Within WC, MnNiGa4 intermetallic in #123 (remark: doubtful: it includes the strain energy of another functional's geometry) is found to have a formation energy from the elements of -0.2 eV/atom.